Calculated properties

Formula & Space group & System & Theory & Remark & Defect formation energy at mid-gap [eV] & Stable charge state q at midgap E_F [e] & E_form at the VBM (q = +4) [eV] & E_form at the VBM (q = +2) [eV] & E_form at the VBM (q = 0) [eV] & E_form at the VBM (q = -2) [eV] \\
\hline
O3 W1 & P2_1/c, #14 & Sr_W, with the pure elements as reservoirs & HSE06 hybrid DFT & a hybrid suits this metal reservoir poorly; not checked against measurements & 6.04 & 0.00 & 1.21 & 3.19 & 6.04 & 9.42 \\